Calculated properties

According to r²SCAN, KNaNdTaO5 (P4/nmm) has a shortest Ta–O distance of 1.84 Å, a shortest Na–O distance of 2.26 Å, a shortest Nd–O distance of 2.48 Å and a shortest K–O distance of 2.88 Å. At the r2SCAN + spin-orbit coupling level, WN2 (Fd-3m) (remark: The undoped crystal's own electrons and holes change the coefficient by 10 μV/K or more up to 10¹⁸ per cm³ at 900 K, and the second set's often at heavier doping and lower temperature too. Those values hang on the gap, and on giving electrons and holes the same relaxation time. r2SCAN usually makes a gap too narrow. HSE06 gives these bands a gap of 1.36 eV) shows a Seebeck coefficient S (undoped, DOS scattering, 600 K) of -722 μV/K and a Seebeck coefficient S (undoped, DOS scattering, 900 K) of -479 μV/K.